Simulation summary

C at the Σ19 (116)[1-10] symmetric tilt grain boundary in bcc Mo, optimal segregation site, A = 0.61 nm² per solute atom by r2SCAN => shortest C-Mo distance from the solute 2.13 Å, Bader charge of the C solute -1.53 e, Voronoi volume of the C solute 10.3 Å³